## Ta3PtS8, sheet
DFT (PBEsol) results
work function: 5.16 eV

## (010) ordered NbAs0.5P0.5 surface in Imm2, 8.5 Å film
DFT (PBEsol) results
work function: 4.63 eV